formula & symmetry & case & theory & remark & result \\
\hline
O on N's site with added H near the interface of pseudomorphic Al0.25Ga0.75N on GaN(0001) & - & 3.4 Å into the Al0.25Ga0.75N from interface 1, the Ga face, (0001), of GaN against Al0.25Ga0.75N & HSE06 & one site in one model; not checked against measurements & binding energy Eb referenced to an isolated H atom, positive for a bound state, with the defect charge unchanged at +1 -0.60 eV; binding energy relative to an isolated H atom with the Fermi level at the conduction band minimum of GaN (positive = bound) 1.10 eV \\
Ta2C & P-3m1 & interstitial V & PBEsol on r²SCAN geometries & not checked against measurements & V defect formation energy (reference: elemental bulk V) 5.43 eV \\
LaF3(0001) & - & ligand transfer F* + Zn(CH3)2 → CH3* + ZnF(CH3), which hands CH3 to a top La atom (originally bonded to 9 F), 1.33 nm² cell & r²SCAN+rVV10 & - & r(C-La) at the TS, bond formed 2.60 angstrom; r(Zn-F) at the TS, bond formed 1.86 angstrom; Zn-C separation at the saddle point (bond broken in the reaction) 2.93 angstrom; F-La distance at the transition state, a bond that the reaction breaks, shorter of two 2.52 angstrom; r‡(F-La), longer of two cleaved bonds 2.54 angstrom; lower bound on the barrier's imaginary frequency along the reaction coordinate at the transition state 82 cm⁻¹ \\
indium aluminum arsenide In₃AlAs₄ & P-43m & Nb_Al center, an ordered alloy & HSE06 & - & full width at half maximum of the emission band at 300 K for electron capture at charge +1 0.19 eV \\
La-doped antipolar o-ZrO₂ (Pbca), La on 6.25% of cation sites, 1.56% compensating and 3.12% uncompensated V_O as fractions of O sites & - & stress-free, one quasi-random Zr30La2O61 cell & r2SCAN & not checked against measurements & smallest pseudocubic lattice constant 5.063 angstrom; intermediate axis length of the pseudocubic unit cell 5.130 angstrom; length of the longest pseudocubic cell edge 5.295 angstrom \\
monoclinic As₂Se₃ & P2₁/c & Ca_As center, on the 4e site with 3 Se neighbours at a mean 2.42 Å & DD-RSH-CAM & a charge may not be stable; this method missed its lab check & maximum stable charge state, q_max 3 e \\
gallium nitride GaN & P6₃mc & substitutional As on the N site at a pure-edge threading dislocation (b = a), Burgers vector 1/3⟨11-20⟩, line along [0001], glide plane (1-100), core structure: 8 ring, one defect per 10.4 Å of line & dielectric-dependent r²SCAN hybrid on r²SCAN geometries & the same calculation in r2SCAN missed its lab check in Si; the clean core has a lower form, which was corrected for; the core shifts or is rebuilt, so it depends on the defects' spacing & binding energy to the dislocation in charge state 0 (positive = attractive) 3.44 eV \\
fluorinated α-Al₂O₃ (0001) surface with an F coverage of 10.2 nm⁻² & - & reaction Al(CH3CN)* + CH3CN(g) → Al(CH3CN)2* at a top Al atom (originally bonded to 3 F and 3 O), in a rebuilt form of the surface, 1.37 nm² cell & HSE06-D3(BJ)//r²SCAN+rVV10 & not checked against measurements; a state may be metastable; the surface has many rebuilt forms, and lower ones may exist & reaction energy of ligand uptake -0.97 eV \\
hafnium zirconium oxide HfZrO₄ & Cmmm & P_O center, on the 4g site with 1 Hf + 2 Zr neighbours at a mean 2.10 Å & HSE06 & - & shortest P–O bond length, q = +7 1.54 angstrom; off-center displacement of P (charge state +7) 1.85 angstrom \\
Si₅₂N₅₆H₁₆ supercell representing Si-rich amorphous SiN:H with 13 at% H & - & one NH3 molecule, at one cell's bottleneck, centred 1.72 Å from the nearest atom of the undisturbed glass, closest contact N to Si 1.77 Å & r²SCAN+rVV10 & not checked against measurements; the glass is a bond-switching model; bonds of the glass change; for the intact gas, which may also react with the glass; the gas reacts beyond the saddle; a lower path may be missing & permeation barrier (highest point on the lowest-barrier path through the glass, relative to the free gas) 3.32 eV; migration barrier from the lowest-energy site to the highest saddle point on the most favorable path through the glass 1.53 eV; ZPVE contribution to the permeation energy barrier 0.18 eV \\
pristine W(110) slab & - & band of the antisymmetric deformation of CH3 bonded to N (the higher in wavenumber of 2 such; 2 modes per cell) at the reacting site after the step SiMe3(NMe2) → SiMe3* + NMe2*, 1.1 nm² cell & r²SCAN+rVV10 & such values missed their lab check in r2SCAN+rVV10; the product may have lower forms & harmonic wavenumber of the lowest mode in the band 1464 cm⁻¹; highest harmonic frequency in the band 1476 cm⁻¹ \\
molybdenum silicide Mo₃Si & Pm-3n & Ir_Si center, rich limits set by the pure elements or spontaneous vacancies, ignoring other compounds & PBEsol on r²SCAN geometries & not checked against measurements & solution energy of Ir under Mo-rich conditions, relative to bulk Ir -0.22 eV; solution energy of Ir under Si-rich conditions, relative to bulk Ir 1.26 eV \\
amorphous InGaO_x (In/Ga = 1/5) & - & Ga atom (bonded to 4 O at 1.82 to 1.93 Å), defect-free, quenched sample 8 & LAK on r²SCAN geometries & such values missed their lab check; a learned potential made the glass & C_Q (e²qQ/h) of ⁷¹Ga 33.8 MHz \\
lone In ad-atom directly on NiAl(110), with no layer in between & - & - & transition-state theory on r²SCAN+rVV10 & this method missed its lab check on barriers; a lower route may have been missed & hopping rate per path in the second easiest direction at 25 °C 450000 s⁻¹; hopping rate per path in the second easiest direction at 100 °C 8.6e+06 s⁻¹; hopping rate per path in the second easiest direction at 250 °C 2.5e+08 s⁻¹; hopping rate per path in the second easiest direction at 400 °C 1.6e+09 s⁻¹ \\
dissociation of adsorbed Si₂H₆ into adsorbed SiH₃SiH₂ and H on PF₃-precovered Co/Si-terminated CoSi(100) (4.3 PF₃/nm²) & - & 1.17 nm² cell & harmonic transition-state theory on rev-vdW-DF2 & this method missed its lab check on clean surfaces' barriers & log₁₀ of the forward rate constant kf (s⁻¹) at 200 °C 11.6; log₁₀ of the forward rate constant kf (s⁻¹) at 300 °C 11.8; log₁₀ of the forward rate constant kf (s⁻¹) at 400 °C 11.9; log10 of the site-normalized backward rate constant in s⁻¹ at unit coverages, 300 °C 12.3; log10 of the reactive sticking coefficient at 300 °C, neglecting site blocking by the layer 0.0 \\
amorphous Ga2O3 & - & Ga atom (bonded to 4 O; 1.76 Å from the defect) at an O vacancy (charge +2; the missing O was bonded to 3 Ga; nearest metals Ga at 1.7 Å, Ga at 2.0 Å, Ga at 2.8 Å, Ga at 3.3 Å and Ga at 3.3 Å) & r2SCAN & not checked against measurements; a learned potential made the glass; includes a lasting rearrangement of the glass; without the cell's charged background, about 0.2 eV higher per unit of positive charge; with the core hole its sign may differ & Ga 1s binding energy shift in the initial-state approximation, relative to the Ga mean in the pristine film 0.34 eV; Ga 1s BE shift (initial state only, same atom, defective minus pristine) 0.23 eV \\
bare β-Si3N4(0001) & - & C atom (in C12H9Co2O6; bonded to O and Co; C-O 1.23 Å, C-Co 1.66 Å) of reacted dicobalt hexacarbonyl tert-butylacetylene (split into C12H9Co2O6 (on N and Si) and H (on N)), coverage 0.67 per nm² & HSE06 ΔSCF on r²SCAN+rVV10 geometries & not checked against measurements; the surface is metastable, as it has a lower form; other products may be lower; less sure, as electrons probably drifted into a level that the hole pulls down & core-level C 1s binding-energy shift (relative to C bonded to O and Co in gaseous CCTBA, a mean over 6 such atoms) -1.50 eV \\
OH-terminated m-ZrO₂(-111) (4.5 bridging OH nm⁻²) & - & N atom (in C4H12HfN2; bonded to 2 C and Hf; accepting an H bond from O) of the adsorbed product of the step O-H* + O-Hf(NMe2)3* → (O)2Hf(NMe2)2* + HNMe2 (earlier: Hf(NMe2)4 binds at O-H and loses NMe2 as HNMe2), coverage 0.75 per nm² & r²SCAN on r²SCAN+rVV10 geometries & the product may have lower forms & initial-state Bader charge of N (no core hole) -1.32 e; final-state partial charge on N from Bader analysis, including the charge of the core hole -1.20 e; adsorbate Bader electron gain in the core-hole state (overstates charge transfer) 0.23 \\
cubic O₃SrTi & Pm-3m & vanadium-for-Sr substitution & HSE06 & this method missed its lab check & maximum stable charge state, q_max 3 e; lowest thermodynamically stable charge state 0.00 e \\
Zn4SeS3 & P-43m & W on Zn's site, an ordered alloy, with the pure elements as reservoirs & r²SCAN with HSE06 band edges & not checked against measurements & formation energy with the Fermi level at midgap 4.06 eV; equilibrium charge state for a mid-gap Fermi level 2 e \\
Ru2Al3 & I4/mmm & free-standing 0.65 nm thick (110) film, 3 atomic layers & r2SCAN & not checked against measurements & formation energy per atom relative to the parent bulk crystal at 0 K 0.572 eV/atom; excess energy normalized by the nominal surface area at 0 K 2.21 J/m^2 \\
2H-AlN & - & Si_Al-O_N pair, charge +1, spin 1/2, about Cs symmetry, nucleus: Al with 4 N at 1.87 to 1.92 Å, 3.02 Å from the atom with the most spin, mean of 2 alike & HSE06 & this charge is never the stable one & quadrupole coupling constant CQ(²⁷Al) 4.20 MHz; EFG asymmetry parameter η 0.71; integrated spin magnetization in the atom's Voronoi volume 0.013 electrons; PAW-sphere s spin population of the atom 0.003 electrons; atomic p spin population ρp (PAW sphere) 0.004 electrons; d-projected spin magnetization within the atom's PAW sphere 0.002 electrons \\
gas-phase dissociation Ti(C5Me5)H3⁻ → TiH3⁻ + C5Me5 & - & - & ωB97M-V//ωB97X-D3(BJ) & not checked against measurements & dissociation energy (T = 0 K) 3.68 eV \\
reaction Ni(Me-amd)2(g) → Ni(s) + CH3NC(CH3)NCH2(g) + CH3CHNCH3(g) + HCN(g) + H2(g) & - & Me-amd: N,N'-dimethylacetamidinate & optB88-vdW//rev-vdW-DF2 & this method missed its lab check, putting depositions too far uphill & E_elec(products) − E_elec(reactants) 2.32 eV; ΔG_rxn (200 °C, each gas at 1 bar) -0.20 eV; ΔG_rxn (300 °C, each gas at 1 bar) -0.64 eV; ΔG_rxn (400 °C, each gas at 1 bar) -1.08 eV \\